Computed values

Crystal & Symmetry & Case & Method & Remark & Result \\
\hline
Hf0.5Zr0.5O2 (polar orthorhombic Pca2₁) doped with Ba on 6.25% of the cation sublattice and charge-balanced by vacancies on 3.12% of O sites & - & (001) film with εxx = εyy = -2% in the film plane, one Hf15Zr15Ba2O62 SQS supercell, homogeneous reversal via space group Pbcm, O atoms traversing the cation planes & r2SCAN+rVV10 & - & mean anion displacement between the two polarization states, relative to the cations 0.622 Å; average effective charge carried by an anion during switching -1.99 e \\
low quartz (SiO2) & - & (P_Si–Mg_Si) defect complex, overall spin moment 1 μB when the defect charge is -2, 0 μB when it is -3 & r2SCAN & one charge is never the lowest (negative U); the pair isn't bound at some charges; an unsure charge correction; one vibration describes it poorly; such values missed their lab check & Huang–Rhys factor in charge state -2, starting from the geometry of charge state -3 56; effective phonon energy ħΩ in charge state -2, along the -2/-3 configuration coordinate 45 meV; Huang–Rhys factor in charge state -3, starting from the geometry of charge state -2 42; effective phonon energy ħΩ in charge state -3, along the -2/-3 configuration coordinate 58 meV; 0 K emission peak width (FWHM) for capture of a VBM hole by the -3 charge state 0.53 eV \\
amorphous In-Ga-Zn oxide (In:Ga:Zn = 1:2:1) & - & Ga atom (bonded to 5 O; 3.97 Å from the defect) at interstitial H (charge +1; as a hydroxyl; nearest metals Ga at 2.4 Å, Ga at 2.4 Å, Zn at 2.6 Å, Zn at 2.7 Å and In at 2.8 Å) & HSE06 on r2SCAN geometries & such values missed their lab check; a learned potential made the glass & ⁷¹Ga quadrupolar coupling constant C_Q 17.0 MHz \\
amorphous Ga-Zn-O with Ga:Zn = 5:1 & - & O atom (neighbours Ga at 1.83 Å (which has 4 O), Ga at 1.94 Å (5 O), Ga at 1.96 Å (4 O); 2.61 Å from the defect) at an O vacancy holding two H (charge 0; as two H on metals; the missing O was bonded to 3 Ga; nearest metals Ga at 1.8 Å, Ga at 2.1 Å, Ga at 2.2 Å, Ga at 3.1 Å and Zn at 3.4 Å) & LAK ΔSCF on r2SCAN geometries & not checked against measurements; a learned potential made the glass & ΔBE(O 1s) relative to the O mean in the defect-free film 0.48 eV \\
scission of the Si-N bond of Si(NH2)3-NH2 (a Si3N4 model cluster) by HF2⁻ in aqueous solution & - & without additional explicit water molecules, etchant 1 mol L⁻¹, associative route & ωB97M-V/C-PCM//B3LYP-D4 & this method missed its lab check; with so few waters the barrier may be far off; ωB97M-V's Si-N barriers are far below those from measured etch rates & Gibbs energy of activation at 25 °C taken as the largest increase from the reactants or any preceding minimum 72.8 kJ mol⁻¹; log10 of the Eyring rate constant per bond (s⁻¹) at 25 °C and 1 M etchant 0.0 \\
isolated Mn_ad on Cu(110) (biaxial tension, ε = 1.5%) & - & - & transition-state theory on RPBE with r2SCAN+rVV10's prefactor & not checked against measurements & hop frequency per pathway in the second easiest direction at 25 °C 4.8e-05 s⁻¹; hop frequency per pathway in the second easiest direction at 100 °C 0.12 s⁻¹; hop frequency per pathway in the second easiest direction at 250 °C 850 s⁻¹; hop frequency per pathway in the second easiest direction at 400 °C 120000 s⁻¹ \\
(0001) surface of ruthenium with every fcc hollow occupied by one hydrogen atom & - & surface Ru atom (bonded to 4 H and 9 Ru, and to Si of the adsorbate; 0.3 Å above the adsorbate-free surface's top heavy atom; one of 2 alike) beside intact adsorbed SiH3(NMe2), surface concentration Γ = 0.99 nm⁻² & PBEsol ΔSCF on r2SCAN+rVV10 geometries & its lab check passed, but had no case like this & Ru 3d5/2 binding energy (referenced to the Fermi level, calibrated to one measured line) 279.92 eV; Ru 3d5/2 CLS relative to the substrate component -0.07 eV \\
bare Au(111) & - & Cl atom (in Cl4Mo; bonded to Mo; Cl-Mo 2.31 Å) of the adsorbed product of the step MoCl5 → MoCl4* + Cl*, coverage 0.86 per nm² & RPBE ΔSCF on r2SCAN+rVV10 geometries & its lab check passed, but had no case like this; the real surface's full reconstruction is left out; the product may have lower forms & Cl 2p3/2 binding energy (referenced to the Fermi level, calibrated to one measured line) 197.88 eV \\
Si2Cl6 adsorbed at the bare (110) facet of In0.5Ga0.5As & - & molecular adsorbate, areal density 0.69 nm⁻² & r2SCAN+rVV10 & this method missed its lab check; the alloy is an ordered stand-in; at best metastable, as a reacted form is lower in r2SCAN+rVV10 & adsorption energy E_ads (negative = exothermic) -0.86 eV \\
cubic ordered Mg0.75Cd0.25Te & P-43m, #215 & Sn_Cd, atomically ordered alloy & DD-RSH-CAM & - & highest stable defect charge state 2 e; lowest stable charge state -1 e \\
cubic Si & Fd-3m, #227 & Se dopant at an Si lattice site, 1/2⟨110⟩{001} Lomer edge dislocation,, Burgers vector 1/2⟨110⟩, line along ⟨110⟩, glide plane (001), core structure: 5/7 ring, one defect per 15.4 Å of line & HSE06 on r2SCAN geometries & not checked against measurements; the crystal between the cell's cores is strongly sheared & most stable charge state at the dislocation core with the Fermi level at mid-gap 1 e; lowest-formation-energy charge state in the bulk crystal, EF at midgap 1 e; ε(+2/+1) − E_VBM,bulk at the core 0.30 eV; ε(+1/0) − E_VBM,bulk at the core 0.65 eV; bulk defect level (+2/+1) above Ev 0.56 eV; bulk defect level (+1/0) above Ev 0.92 eV \\
(-111) crystal plane of beta-phase ZrF4, as a surface & - & reaction Zr(NH3)2* + 4 F* → Zr vacancy + ZrF4(NH3)2(g) at a top Zr atom (originally bonded to 6 F), 1.80 nm² slab cell & r2SCAN+rVV10 & not checked against measurements; a state may be metastable & energy cost of releasing the etch product from the surface into the gas phase 3.10 eV \\
Pt(111) (clean surface) & - & ordered monolayer of the alcohol C10H5F17O (R-OH → RO* + ½ H2, R = 1H,1H,2H,2H-perfluorodecyl) & BEEF-vdW on rev-vdW-DF2 geometries & not checked against measurements; a small difference, which magnifies errors & differential reaction energy per molecule from 2.50 to 3.00 molecules/nm² (negative = favorable) 0.7 eV; differential reaction energy per molecule from 3.00 to 3.75 molecules/nm² (negative = favorable) 0.0 eV \\
a-InGaZnO4 with 6.9 surface OH sites per nm² & - & band of the In-O stretch of OH bonded to Ga and In (mixed with the bend of OH bonded to Ga and In; one mode per cell) at the reacting site before the step O-H* + O-AlCl2* → (O)2AlCl* + HCl (earlier: AlCl3 monomer binds at O-H and loses Cl as HCl), 1.2 nm² per periodic cell & PBEsol & such values missed their lab check in r2SCAN+rVV10; one small patch, and a learned potential made the glass; other bonds also changed, which the equation doesn't show; less sure, as it couples to atoms that were held & harmonic vibrational wavenumber ν̃ 457 cm-1 \\
(001)Si/SiO2 structure at 1.5% equibiaxial compressive strain & - & added O atom (bonded to 2 Si at 1.61 to 1.62 Å with an angle of 157°; 4.1 Å into the amorphous SiO2 from the interface) at interstitial O (charge -1; spin moment 1 μB; 4.1 Å into the amorphous SiO2 from the interface) in a stack & HSE06 ΔSCF & atoms' shifts narrowly missed their lab check; one small model of the interface; the mean of any spin-split line; includes a wider rearrangement of the stack; atoms move off their sites; a lower structure may be missing; not converged with the cell's size & O 1s core-electron binding energy shift (ΔCEBE), zeroed at the interior average of the amorphous SiO2 film without the defect -0.57 eV \\
the aqueous cleavage of the Si-H bond of SiH2(SiH3)-H (a cluster model of silicon) by HF2⁻ with NH4⁺ & - & 3 further explicit waters, etchant at 1 mol/L, its parts already together, associative path & DLPNO-CCSD(T)/CBS//B3LYP-D4 plus ωB97M-V/SMD solvation & this method missed its lab check & Gibbs energy of activation at 25 °C taken as the largest increase from the reactants or any preceding minimum 85.1 kJ mol⁻¹; common logarithm of the transition-state theory (TST) rate per bond per second with 1 molar pre-associated etchant at 25 °C -2.1 \\
amorphous oxide with a metal composition of In:Ga:Zn = 3:1:2 & - & In atom (bonded to 4 O and 1 H; to 5 O without the defect; 1.92 Å from the defect) at interstitial H (charge -1; as H on metal; nearest metals Ga at 1.7 Å, In at 1.9 Å, In at 2.3 Å, Zn at 3.2 Å and Ga at 3.5 Å) & HSE06 on r2SCAN geometries & such values missed their lab check, which had only other elements; a learned potential made the glass; usually not the lowest form at this charge & nuclear quadrupole interaction constant C_Q(¹¹⁵In) 178 MHz \\
polar orthorhombic (Pca21) ZrO2 with Se on 1.56% of the anion sites & - & zero stress, Zr32O63Se supercell, homogeneous polarization switching via the tetragonal phase & r2SCAN & not checked against measurements; the tetragonal structure is distorted & ferroelectric switching barrier 53.5 meV per formula unit; energy difference between the reversed and initial states at fixed dopant positions 0.0 meV per formula unit; half of the polarisation reversal 2P_s along the c-axis 53.9 μC/cm² \\
W(110) (clean surface) & - & ordered monolayer of the thiol C6HF5S (R-SH → RS* + ½ H2, R = pentafluorophenyl) & r2SCAN+rVV10 on rev-vdW-DF2 geometries & not checked against measurements; a small difference, which magnifies errors; at one density or more, a packing with broken molecules is lower, so the layer may not last & differential reaction energy per molecule from 2.83 to 3.54 molecules/nm² (negative = favorable) -2.6 eV; differential reaction energy per molecule from 3.54 to 4.04 molecules/nm² (negative = favorable) -2.9 eV \\
amorphous In-Ga oxide (In:Ga = 1:5) & - & metal with a share of the trapped electrons at interstitial H (charge -1; with two electrons trapped on metals) & r2SCAN ΔSCF & not checked against measurements; a learned potential made the glass; some sites may ionize in a larger cell; some sites aren't minima in HSE06; most sites include a lasting rearrangement of the glass; most sites are probably less stable than at charge +1 & Ga 2p binding energy shift scatter (1σ, 35 sites where the selected atom is Ga) 0.25 eV \\
beta-Si3N4 & - & (C_Si–C_N) defect complex, most stable geometry for each charge state & r2SCAN & not checked against measurements & relaxation volume in charge state -1 with the Fermi level at the valence band maximum -1.4 Å^3; ΔV_rel (q = -1, EF = EC) -3.7 Å^3; ∂E^f/∂ε_biax, (001) plane, tensile ε > 0, q = -1, EF = VBM -80 meV/%; rate of change of the formation energy with uniaxial-stress tensile strain along [100], q = -1, Fermi energy at the valence band edge, lowest value over orientations -74 meV/%; strain coefficient of the formation energy (tension positive) for uniaxial loading along [100] with free lateral relaxation, most positive over orientations, charge -1, Fermi level at EV 43 meV/% \\
cubic Ni3Si & Pm-3m, #221 & one P atom captured by the Si monovacancy, P neighboring 12 Ni, incl. Si vacancy formation, μ_P from P2(g), μ_Si from pure Si & PBEsol on rescaled r2SCAN geometries & not checked against measurements & solution energy E_sol excluding zero-point energy -0.53 eV; solution energy including r2SCAN zero-point energy -0.52 eV \\
cubic BN & - & (H_i–Be_B) defect complex, charge -1, spin 1/2, about C3v symmetry, nucleus: N with 3 B at 1.52 Å and 1 Be at 1.64 Å, 3.13 Å from the atom with the most spin & r2SCAN on HSE06 geometries & this charge is never the stable one & e²Qq/h (¹⁴N) -2.12 MHz; spin-up minus spin-down electron count in the atom's Voronoi cell 0.010 electrons \\
HfC & Fm-3m & Au on Hf's site & optB86b-vdW on r2SCAN geometries & not checked against measurements & solution energy of Au relative to bulk Au and bulk Hf 7.13 eV \\